ordered Ca0.2Sr0.8 in R-3m, with the lattice vectors of BaSr4 by r²SCAN => average nearest-neighbor distance 4.280 Å, ⟨d⟩ from the Ca site to its 12 NNs 4.292 Å
Li3TaSe2Te2 in Cmm2 by PET-OMat-S (machine-learned potential) => ΔHf -0.87 eV per atom
zinc-blende Sn0.5Ge0.5 by GGA-PBE => compression modulus 44 GPa
WNb3O8 in Immm, external pressure of 10 GPa by PET-MAD-S 1.6 (machine-learned potential) => V/N 11.1 A^3/atom
SnZn2S2Se in Imm2 by LDA => D(E) averaged from about 0.2 eV below to about 0.2 eV above EF 0.210 states/eV per atom
ZnPb4S4Se in Cm by PET-OMat-S (machine-learned potential) => lowest optical-branch frequency at the BZ center (negative for an imaginary mode) 31.59 cm^-1
AgGeF6 in P-1 by PET-MAD-S 1.6 (machine-learned potential) (remark: without LO-TO splitting) => ω_max(Γ) 672 cm^-1
Ru6Ta5Ti in P2/m, -3% biaxial strain parallel to (010) by MACE-MPA-0 (machine-learned potential) => E(ε) − E(0) 31.90 meV atom⁻¹, avg. in-plane stress (+ = tension) -11.04 GPa